Simulation summary

Crystal	Case	Method	Remark	¹⁷O quadrupolar coupling constant C_Q [MHz]	EFG asymmetry parameter η
amorphous InGaZnO4 with a low mass density of 5.24 g cm⁻³	O atom (bonded to 2 In, 1 Ga and 1 Zn; 3.87 Å from the defect) at interstitial H (charge +1; as a hydroxyl; nearest metals Zn at 2.4 Å, In at 2.5 Å, In at 2.7 Å, In at 2.7 Å and Zn at 3.6 Å)	DFT-r2SCAN	such values missed their lab check; a learned potential made the glass	5.09	0.16